Computed values

Si(100)-(2×1) with two Cl atoms per dimer, one at each end, reacted SO2 (inserted into a surface Si-Si bond), surface coverage 0.85 nm⁻²
functional: r2SCAN on r2SCAN+rVV10 geometries
remark: other products may be lower
change in vacuum level on adsorption (after minus before): -0.04 eV

gaseous TiI4, name: titanium tetraiodide
functional: PBE0-D3(BJ)//ωB97X-D3(BJ)
VIE: 9.02 eV

amorphous SiO2 with 4.1 OH per nm², etch step (*O)2Si(OH)2 + H2O(g) + NH3(g) → (*O)Si(OH)3 + *OH + NH3(g) (H2O breaking the Si-O back bond, with NH3 as the proton's relay; once the site has reacted with 1 H2O), at the Si that starts bonded to O at 1.61, O at 1.63, O at 1.63 and O at 1.63 Å, whose 1.63 Å bond breaks, 1.45 nm² cell
functional: HSE06-D3(BJ)//r2SCAN+rVV10 with a CCSD(T) cluster correction
remark: not checked against measurements; one patch of a glass that a learned potential made; one site of one small amorphous model; the surface is metastable, as it has a lower form
coadsorption energy E_coads of both reactant molecules (negative = bound): -1.51 eV
relative energy of the separated products (separated reactants = 0): -0.12 eV
energy change on forming the adsorbed products from the separated reactants: -0.60 eV
desorption energy of the gas-phase product: 0.48 eV

gaseous ZnCl(OiPr)⁺, doublet, cation of: chloro(isopropoxo)zinc
functional: ωB97X-D3(BJ)
remark: the ion is at best metastable
ZPE correction: 2.643 eV

amorphous In-Ga-Zn oxide (In:Ga:Zn = 4:2:3), O atom (bonded to 1 Ga and 3 Zn at 1.94 to 2.11 Å), defect-free, quenched sample 4
functional: LAK on r2SCAN geometries
remark: such values missed their lab check; a learned potential made the glass
NQCC C_Q for ¹⁷O: 2.83 MHz

pair of neutral Ar and Ga atoms in vacuum, lowest electronic state found, unrestricted calculation
functional: scalar-relativistic r2SCAN
expectation value of S² at a separation of 1.8 Å: 0.76
expectation value of S² at a separation of 2 Å: 0.76
expectation value of S² at a separation of 2.2 Å: 0.76
expectation value of S² at a separation of 2.4 Å: 0.76
expectation value of S² at a separation of 2.6 Å: 0.76
expectation value of S² at a separation of 2.8 Å: 0.76

the reaction AlH(CH3)F* → AlH(CH3)* + F* on Al/Ir-terminated IrAl(110)
functional: harmonic transition-state theory on optB88-vdW//rev-vdW-DF2
remark: the same calculation in rev-vdW-DF2 missed its lab check on barriers; the saddle has no imaginary mode on a rigid slab
base-10 logarithm of the reactive sticking coefficient at 300 °C: 0.0

Ga3Pd5 (Pbam), geometry optimized at the r²SCAN level, axis convention c < a < b
functional: hybrid DFT (HSE06)
⟨v_F⟩: 5.97 ×10⁵ m/s

H/Ru(0001) (θ = 1 ML, fcc hollows), reaction MoO2Cl2 → MoO2Cl* + Cl*, supercell area 1.01 nm², p_gas = 10 Pa
functional: transition-state theory on rev-vdW-DF2//r2SCAN+rVV10
remark: this method missed its lab check on sticking probabilities; a lower path may exist; another reaction may be faster
Arrhenius activation energy at 250 °C, relative to the adsorbed state: 1.01 eV
log10 k_fwd (k_fwd in s⁻¹, adsorbed reactant) at 250 °C: 2.4
log10 of the back-reaction rate constant in s⁻¹ at 250 °C: 5.8
lg(r_f / s⁻¹) per site, reverse reaction excluded, T = 250 °C: -7.1

2H-tungsten diselenide, chlorine substituting for selenium neighboring the selenium vacancy, 2H polytype, at the measured lattice, charge -1, atom: Cl with 3 W at 2.43 to 2.45 Å, part of the defect
functional: DFT (r2SCAN)
ground-state q_Bader(Cl): -0.58 e

pristine W(110), surface W atom (bonded to 10 W, and to Mo and Cl of the adsorbate; level with the adsorbate-free surface's top heavy atom; one of 2 alike) beside the adsorbed product of the step MoOCl4 → MoOCl3* + Cl*, surface coverage 0.88 nm⁻²
functional: r2SCAN on r2SCAN+rVV10 geometries
remark: not fully relaxed in its magnetic state; the product may have lower forms
ground-state partial charge on W from Bader analysis: 0.19 e
final-state partial charge on W from Bader analysis, including the charge of the core hole: -0.41 e
spread of initial-state W 4f7/2 binding-energy shifts over like sites (maximum minus minimum): 0.14 eV

gaseous RhF2⁺, triplet, cation of: rhodium difluoride
functional: ωB97X-D3(BJ)
centre-to-ligand Rh–F distance: 1.755 angstrom
F–Rh–F angle: 180 deg